amorphous Ga-Zn mixed oxide with a molar Ga-to-Zn ratio of 2:1, O atom (bonded to 2 Ga and 1 Zn; 3.00 Å from the defect) at an O vacancy (charge 0; the missing O was bonded to 3 Ga; nearest metals Ga at 1.4 Å, Ga at 1.6 Å, Ga at 2.0 Å, Zn at 3.4 Å and Ga at 3.5 Å)
functional: LAK on r²SCAN geometries
remark: such values missed their lab check; a learned potential made the glass
C_Q(¹⁷O): 5.73 MHz

amorphous In-Ga mixed oxide with a molar In-to-Ga ratio of 1:2, O atom (bonded to 2 In and 2 Ga at 1.95 to 2.25 Å), no defects, quench #6
functional: r²SCAN
remark: such values missed their lab check; a learned potential made the glass
C_Q(¹⁷O): 2.65 MHz
asymmetry parameter η of the electric field gradient tensor: 0.55